At the r2SCAN level, Cs2InBr2Cl3 (Fmm2) shows a formation energy of -1.80 eV/atom.